Computed values

1. PZT 25/75 (Pb<sub>4</sub>ZrTi<sub>3</sub>O<sub>12</sub>) [I4mm], substitutional Tl impurity at the Pb site, growth conditions giving the lowest defect formation energy: r²SCAN with HSE06 band edges (remark: further charges may be stable) formation energy (E<sub>F</sub> = E<sub>g</sub>/2) 0.10 eV